PBEsol on HSE06 geometries run on cubic Y2O3 (Ia-3), F on O's site next to a vacancy of Y, charge -1, spin 1/2, on the Y site with 6 O at a mean 2.28 Å, about C1 symmetry, nucleus: Y with 6 O at 2.23 to 2.32 Å, 2.3 Å from the atom with the most spin (remark: this charge is never the stable one; the isotropic part lacks core polarization) finished: isotropic HFCC of ⁸⁹Y = 5.46 MHz, ⁸⁹Y uniaxial hyperfine constant (A∥ − a_iso)/2 = -0.45 MHz